Simulation summary

| Crystal | Symmetry | System | Functional | Remark | Resistivity from phonons at 300 K (in the basal plane) [μΩ cm] | Resistivity from phonons at 300 K (along c) [μΩ cm] | Electron-phonon coupling constant λ | Electrons' mean free path at 300 K [nm] |
|---|---|---|---|---|---|---|---|---|
| YPd2Al3 | P6/mmm | on the lattice of YCu2Al3 | DFT-PBEsol | - | 18.31 | 11.00 | 0.429 | 9.218 |
| CaSc2Pt3 | No. 123 | - | DFT-r2SCAN | doubtful | 9.104 | 9.450 | 0.296 | 11.52 |
| VMo2N3 | No. 155 | - | DFT-r2SCAN | - | 17.40 | 12.88 | 0.636 | 4.829 |
| YAu2Al2 | No. 139 | - | DFT-r2SCAN | - | 14.48 | 19.99 | 0.526 | 7.389 |
| SrPtAl3 | I4mm | - | DFT-r2SCAN | - | 13.85 | 15.00 | 0.370 | 9.960 |
| BaCu3 | No. 166 | using the BaPt3 cell parameters | DFT-r2SCAN | - | 18.84 | 64.04 | 0.400 | 7.336 |
| ScTiAl6 | No. 123 | - | DFT-PBEsol | - | 10.98 | 10.56 | 0.256 | 14.28 |
| Ta2PtAl3 | R-3m | on the lattice of Ta2CoAl3 | DFT-PBEsol | - | 18.08 | 12.07 | 0.213 | 10.43 |
| BaLiCu2 | No. 160 | - | DFT-r2SCAN | - | 50.98 | 140.4 | 0.664 | 2.953 |
| Mo2CGe | R3m | - | DFT-r2SCAN | - | 60.20 | 83.89 | 1.596 | 1.633 |
| LaAuAgGe2 | No. 119 | - | DFT-r2SCAN | - | 22.04 | 20.55 | 0.379 | 9.854 |
| Ti2In | No. 194 | - | DFT-PBEsol | doubtful | 146.2 | 44.69 | 0.774 | 1.445 |
| LaGa4 | No. 139 | - | DFT-r2SCAN | - | 19.26 | 67.67 | 0.527 | 7.022 |
| TaRhIr2 | P4/mmm | - | DFT-r2SCAN | - | 8.158 | 8.619 | 0.217 | 17.56 |
| PdIn | No. 194 | - | DFT-PBEsol | - | 6.247 | 15.20 | 0.346 | 14.85 |
| B3N2As | No. 156 | under 4 GPa | DFT-r2SCAN | - | 20.30 | 36.82 | 0.305 | 14.52 |
| Sc2ZrN3 | No. 164 | - | DFT-r2SCAN | - | 15.27 | 31.10 | 0.396 | 9.544 |
| Zr2CoAl8 | No. 123 | - | DFT-r2SCAN | - | 11.33 | 33.22 | 0.277 | 13.79 |
| BaRuCuGe2 | I-4m2 | - | DFT-r2SCAN | - | 27.58 | 171.6 | 0.362 | 5.389 |
| GeCu | No. 194 | - | DFT-r2SCAN | - | 9.019 | 11.31 | 0.596 | 8.432 |
| TiTaWAg | No. 99 | using the TiTaWRu cell parameters | DFT-PBEsol | - | 33.02 | 23.29 | 0.699 | 3.454 |
| Hf4ZnSnN2 | No. 187 | - | DFT-r2SCAN | - | 22.21 | 118.6 | 0.360 | 6.821 |
| AgPt5 | No. 123 | - | DFT-PBEsol | - | 12.22 | 21.66 | 0.471 | 6.040 |
| LaSi2Al2 | No. 139 | using the LaGa2Al2 cell parameters | DFT-PBEsol | - | 39.61 | 20.90 | 0.844 | 4.199 |